pristine Cu(111), inhibitor layer of pivalic acid (bound by tBuCOOH → C5H9O2* + ½ H2), surface cell area 1.48 nm² by RPBE//r²SCAN+rVV10 (remark: r2SCAN+rVV10 missed its lab check on layers' densities and losses) → reaction energy per newly adsorbed molecule as the surface density rises from 0 to 0.7 molecules/nm² 0.20 eV, reaction energy per newly adsorbed molecule as the surface density rises from 0.7 to 1.3 molecules/nm² 0.55 eV, reaction energy per newly adsorbed molecule as the surface density rises from 1.3 to 2 molecules/nm² 0.42 eV, reaction energy per newly adsorbed molecule as the surface density rises from 2 to 2.7 molecules/nm² 0.36 eV, reaction energy per newly adsorbed molecule as the surface density rises from 2.7 to 3.4 molecules/nm² 1.82 eV, reaction energy per newly adsorbed molecule as the surface density rises from 3.4 to 4 molecules/nm² 3.81 eV
monoclinic HfO₂, zirconium-on-hafnium substitution, isotropic average, with 1e20 neutral defects per cm³ by HSE06 (partly with r²SCAN force constants) + T-matrix and Boltzmann transport (remark: the same calculation in r2SCAN missed its lab check; the host's anharmonic force constants fit less well than usual) → lattice thermal conductivity at room temperature with defect scattering from the mass difference only 12.6 W/m-K, LTC at room temperature with the defect modelled solely by changes in interatomic force constants 13.0 W/m-K
pristine Mo(110), reaction HfCl4 → HfCl3* + Cl* at a full inhibitor layer of aniline (bound by aniline → C6H6N* + ½ H2; 2.6 per nm²), surface cell area 1.54 nm² by optB88-vdW//r²SCAN+rVV10 (remark: not checked against measurements; an unconfirmed saddle; the inhibitors move aside, over an unknown barrier) → ΔE‡ relative to the separated reactants 0.04 eV, activation energy E_a referenced to the adsorbed state 0.72 eV, E_TS(inhibited) − E_TS(uninhibited), each at its best site 2.80 eV
NiCl2(10-14), reaction NiBr* + Cl* + HBr(g) → NiBr2* + HCl(g) at a top Ni atom (originally bonded to 5 Cl), 1.44 nm² cell by ωB97M-V//r²SCAN+rVV10 (remark: not checked against measurements) → ΔE_rxn for the ligand-uptake step -0.12 eV
neutral Mo atom interacting with a neutral In atom in vacuum, ΔE = E_pair − ΣE_atom, lowest electronic state identified by scalar-relativistic LDA (remark: not checked against measurements) → two-body interaction energy at 1.4 Å separation 43.22 eV, two-body interaction energy at 1.5 Å separation 28.40 eV, two-body interaction energy at 1.6 Å separation 18.29 eV, two-body interaction energy at 1.8 Å separation 7.013 eV, two-body interaction energy at 2 Å separation 2.112 eV, two-body interaction energy at 2.2 Å separation -0.317 eV
Sc₃GaC (space group Pm3̄m), DFT-r2SCAN optimised crystal structure by LAK + Boltzmann transport with a constant mean free path (remark: the same calculation in r2SCAN missed its lab check; its Fermi surface is small, so slight doping could change this greatly) → low-field Hall coefficient R_0 at T = 295 K -130 ×10⁻¹⁰ m³/C
HfCl₄ adsorbed on monolayer MoSe₂ (freestanding), molecular adsorption, coverage 0.66 nm⁻² by r²SCAN+rVV10 → shortest nonbonded Hf···Se distance between adsorbate Hf and surface Se 3.92 Å, largest change in Hf–Cl bond distance upon adsorption 0.005 Å
OsSi (space group Pm3̄m), randomly placed Si vacancies, 12% of Si sites, equivalent to 6.1 per 100 total lattice sites, no thermal vibrations, isotropic average by LDA + Kubo-Greenwood on PBEsol geometries (remark: not checked against measurements; spin-orbit coupling, which is left out, would probably raise it) → electrical resistivity in the T → 0 limit 26.1 μΩ-cm, ρ_res/c (c = defect concentration) 4.3 μΩ cm per % of sites
a-Al₂O₃ (7.2 OH/nm²), reaction Mo(CO)6 → Mo(CO)5* + CO at a full inhibitor layer of butylamine (bound by BuNH2 + OH* → C4H10N* + H2O; 3.6 per nm²), less one molecule per cell,, 1.11 nm² surface unit cell, gas-phase pressure of 10 Pa by transition-state theory on HSE06-D3(BJ)//r²SCAN+rVV10 (remark: not checked against measurements; an unconfirmed saddle; one patch of a glass that a learned potential made; the separated products may be too high; the slab has a lower form; with estimated vibrations) → log10 of the site-normalised net rate (s⁻¹) at 150 °C, parallel reactions not considered -6.1, log10 of the site-normalised net rate (s⁻¹) at 250 °C, parallel reactions not considered -4.9, log10 of the site-normalised net rate (s⁻¹) at 350 °C, parallel reactions not considered -4.1
single-atom Cr on a free-standing graphene monolayer with a 4-atom vacancy (central C + 3 first neighbours) by HSE06+rVV10 on r²SCAN+rVV10 geometries (remark: the same calculation in r2SCAN+rVV10 missed its lab check) → adsorption energy at the most stable site, relative to the isolated atom (positive = bound) 3.08 eV, energy change from an adatom on the pristine sheet to the most stable site -2.82 eV
the gas-phase dissociative electron attachment e⁻ + AlPhCl → AlCl⁻ + Ph by CCSD(T)//ωB97X-D3(BJ) (remark: not checked against measurements) → reaction threshold energy from thermochemistry at 0 K 1.76 eV
amorphous In-Zn oxide (In:Zn = 1:1), In atom (bonded to 6 O; 3.91 Å from the defect) at an O vacancy holding two H (charge 0; as two H on metals; the missing O was bonded to 4 In; nearest metals In at 2.1 Å, In at 2.2 Å, In at 2.2 Å, In at 2.3 Å and Zn at 3.5 Å) by HSE06 on r²SCAN geometries (remark: such values missed their lab check, which had only other elements; a learned potential made the glass) → ¹¹⁵In quadrupolar coupling constant C_Q 211 MHz
regular Al-O bond near the interface of Al2O3 on Al0.25Ga0.75N(0001), 1.6 Å into the amorphous Al2O3 from interface 1, the Ga face, (0001), of Al0.25Ga0.75N against Al2O3, total charge 0, reaction: among the atoms of Al-O + HF, a step that breaks O-Al, Al-F, O-H and Al-F and forms O-H, O-Al, Al-F and Al-F by RPBE + transition-state theory with a kT/h prefactor (remark: one path at one site in one model; a more direct path may be much lower; not checked against measurements) → log10 k_f (k_f in s⁻¹, ZPE-corrected) at 125 °C -17.4, log10 k_f (k_f in s⁻¹, ZPE-corrected) at 400 °C -4.8, log10 of the reverse-reaction rate per second with zero-point vibrational energy correction, 125 °C 11.0, log10 of the reverse-reaction rate per second with zero-point vibrational energy correction, 400 °C 12.0
CHCCHCC adsorbed on the Ru(0001) surface by rev-vdW-DF2 → smallest bond length between C of the adsorbate and Ru of the surface 2.04 Å, d_max(C-C) within the adsorbate 1.43 Å, C-H bond length of the adsorbed species 1.09 Å
the reaction SiI3N(CH3)2* → SiI2N(CH3)2* + I* on Si-terminated NbSi2(10-12) by harmonic transition-state theory on optB88-vdW//rev-vdW-DF2 (remark: the same calculation in rev-vdW-DF2 missed its lab check on barriers; further bonds break past the saddle) → base-10 logarithm of the forward reaction rate constant in s⁻¹ at 200 °C 11.8, base-10 logarithm of the forward reaction rate constant in s⁻¹ at 300 °C 11.9, base-10 logarithm of the forward reaction rate constant in s⁻¹ at 400 °C 12.0, log10 of the site-normalized backward rate constant in s⁻¹ at unit coverages, 300 °C -2.4, common logarithm of the reaction probability per molecule striking the surface from the gas at 300 °C 0.0
Zr₂Al₃ (space group Fdd2), crystal structure from r2SCAN, cell edges c, a, b in order of increasing length by HSE06 + Boltzmann transport with a constant relaxation time (remark: the same calculation in r2SCAN missed its lab check on Hall coefficients for a constant mean free path; so anisotropic that a polycrystal's value can lie far from the mean) → 295 K ordinary Hall coeff. (low field, B along a, − for electrons, + for holes) 3.53 ×10⁻¹⁰ m³/C, normal Hall coefficient at 295 K (low field along b, negative for n-type conduction) 3.00 ×10⁻¹⁰ m³/C, initial slope dρ_H/dB of the ordinary Hall resistivity at 295 K for B ∥ c (negative if electron-like) 5.28 ×10⁻¹⁰ m³/C, ordinary ⟨R_H⟩ (295 K, B → 0, orientation average) 3.94 ×10⁻¹⁰ m³/C
the reaction MoOBr2* → MoBr2* + O* on Mo/N-terminated β-Mo2N(001) by RPBE//rev-vdW-DF2 → intrinsic activation energy of the surface step, from the adsorbed reactant 0.78 eV
a-SiO₂ (4.1 OH/nm²), RuO4 adsorbed on a full inhibitor layer of trimethoxy(propyl)silane (bound by Si(nPr)(OMe)3 + H* → SiC5H13O2* + CH4O; 2.8 per nm²), less one molecule per cell,, surface cell area 1.45 nm² by transition-state theory on HSE06-D3(BJ)//r²SCAN+rVV10 (remark: not checked against measurements; one patch of a glass that a learned potential made; the slab has a lower form; with estimated vibrations) → Arrhenius E_a for molecular desorption at 250 °C 0.58 eV, log10 of the first-order rate constant for molecular desorption in s⁻¹ at 150 °C 8.5, log10 of the first-order rate constant for molecular desorption in s⁻¹ at 250 °C 9.8, log10 of the first-order rate constant for molecular desorption in s⁻¹ at 350 °C 10.7
interstitial N at the metastable form of the coincidence interface of Al-terminated θ-CuAl2(001) with Ta-terminated WC-type TaN(0001), one solute per 1.08 nm² of interface, lattice-matched at 3:15 surface cells with a 15° twist, mismatch strain of 0.1% and -3.7% taken up by TaN by r²SCAN (remark: not checked against measurements; an idealized interface, with no sites tried inside the TaN; the clean interface may be only metastable) → ΔE_seg for the preferred segregation site, vs an interstitial site in bulk CuAl₂ (<0 = bound) -0.41 eV
2H-WSe2 (space group P63/mmc), P on Se's site next to a vacancy of Se, 2H polytype, at the measured lattice, charge 0, C3v symmetry, local vibrational mode: the 2nd highest of 2, 2-fold degenerate by r²SCAN → kinetic energy distribution (KED) fraction for the P atom in the defect 0.89, squared amplitude of the normalized mass-weighted eigenvector on a W atom 2.35 Å from the defect P, largest of 3 such values 0.04, 2nd largest fractional contribution to the mode kinetic energy among the 3 W neighbours 2.35 Å away from the P of the defect 0.04, mode KE fraction on one W at 2.35 Å from defect P (3rd highest of 3 values) 0.03
H₂ on unpassivated MgO(100), molecular adsorption, coverage 0.71 nm⁻² by r²SCAN+rVV10 → shortest nonbonded H···Mg distance between adsorbate H and surface Mg 2.50 Å, largest change in H–H bond distance upon adsorption 0.005 Å
vapor-phase abstraction reaction of Nb(CH₃O)₅ with hydrogen atoms producing Nb(CH₃O)₄(HCHO) and H₂ by transition-state theory with Eckart tunneling on ωB97M-V//ωB97X-D3(BJ) (remark: not checked against measurements) → log₁₀ of the second-order rate constant (cm³ molecule⁻¹ s⁻¹) in the infinite-pressure limit at 100 °C -14.0, log₁₀ of the second-order rate constant (cm³ molecule⁻¹ s⁻¹) in the infinite-pressure limit at 200 °C -13.4, log₁₀ of the second-order rate constant (cm³ molecule⁻¹ s⁻¹) in the infinite-pressure limit at 300 °C -13.0, log₁₀ of the second-order rate constant (cm³ molecule⁻¹ s⁻¹) in the infinite-pressure limit at 400 °C -12.6
the reaction CH3CH(CH3)CH3* → CH3C(CH3)CH3* + H* on N-terminated ε-TaN(10-11) by harmonic transition-state theory on optB88-vdW//rev-vdW-DF2 (remark: the same calculation in rev-vdW-DF2 missed its lab check on barriers) → base-10 logarithm of the forward reaction rate constant in s⁻¹ at 200 °C 7.7, base-10 logarithm of the forward reaction rate constant in s⁻¹ at 300 °C 8.5, base-10 logarithm of the forward reaction rate constant in s⁻¹ at 400 °C 9.1, log10 of the site-normalized backward rate constant in s⁻¹ at unit coverages, 300 °C 3.9, common logarithm of the reaction probability per molecule striking the surface from the gas at 300 °C -1.1
CuAu-type InGaAs₂, migration of the magnesium interstitial, an ordered alloy, path: the lowest for long-range travel within one plane, charge +2 by r²SCAN (remark: not checked against measurements) → migration barrier 0.87 eV
rhombohedral Bi₂Te₃ (space group R3̄m), carbon-on-tellurium substitution, 6c site, 3 Bi and 2 Te neighbors at an average distance of 3.36 Å by HSE06 (remark: this charge state isn't settled) → r_min(C–Te), charge state q = +4 1.99 Å, distance of the C atom from the lattice site, charge +4 4.56 Å, r_min(C–Te), charge state q = +1 2.13 Å, distance of the C atom from the lattice site, charge +1 1.20 Å, r_min(C–Bi), charge state q = -1 2.32 Å, distance of the C atom from the lattice site, charge -1 0.94 Å
Nb (space group Im-3m), O trapped at a vacancy, O next to 5 Nb by r²SCAN+rVV10 on rescaled r²SCAN geometries (remark: not checked against measurements) → interstitial O–vacancy binding energy without zero-point correction (positive = attractive) 0.77 eV, energy released when the vacancy captures an interstitial O atom (positive if exothermic, with r²SCAN zero-point correction) 0.78 eV
gas-phase reaction Zn(C2H5)(acac) → Zn(C2H5) + acac, acac: acetylacetonate by ωB97M-V//PBE0-D3(BJ) (remark: not checked against measurements) → enthalpy of reaction at 298 K 403.4 kJ mol⁻¹
tetragonal ZrO₂ (P42/nmc) whose cation sites are 6.25% Al and 6.25% Sc and whose O sites are 3.12% vacant for charge compensation, σ = 0, single SQS configuration, Zr₂₈Al₂Sc₂O₆₂ by HSE06 (remark: the same calculation in r2SCAN+rVV10 missed its lab check; the tetragonal cell is distorted, and is tetragonal only on average) → mean static relative permittivity at constant strain 33.6, ε_min^S (static, smallest principal value) 24.2, intermediate principal low-frequency dielectric constant at constant strain, ionic plus electronic 33.5, largest principal low-frequency dielectric constant, clamped (fixed strain) 42.9
Pt₆Si₅ (space group P2₁/m) by rev-vdW-DF2 → closest Pt–Pt separation 2.749 Å, shortest Pt-Si interatomic distance 2.347 Å, closest Si–Si separation 2.835 Å
zinc blende AlAs (space group F4̄3m), calcium-on-aluminum substitution, under the most favourable growth conditions for the dopant, Δμ_Ca = -2.56 eV and Δμ_Al = -1.21 eV relative to the elemental phases by r²SCAN with HSE06 band edges + a polaron self-interaction correction (remark: not checked against measurements) → defect formation energy ΔH_D,q (q = 0, E_F = E_V) 2.32 eV
the aqueous cleavage of the Si-Cl bond of Si(SiH3)3-Cl (a cluster model of silicon after a halogen's etch) by HF, 3 further explicit waters, etchant at 1 mol/L, associative path by PBE0-D3(BJ)/SMD//B3LYP-D4 (remark: this method missed its lab check; the change with temperature is unreliable; rough, as its top isn't a saddle; a lower path may exist) → per-bond log10 TST rate (rate in s⁻¹) for 1 M etchant at T = 80 °C 1.3
free-standing (0001) film of 2 cation layers cut from hexagonal (P-3m1) La2O3, Miller indices referred to a 3.9 × 3.9 × 6.1 Å cell, clean surface by PBEsol on r²SCAN+rVV10 geometries (remark: not checked against measurements) → surface energy γ (mean of both faces) 0.79 J/m², energy relative to the bulk hexagonal (P-3m1) phase 662.1 meV per cation, magnitude of the vacuum-level step across the film 0.00 eV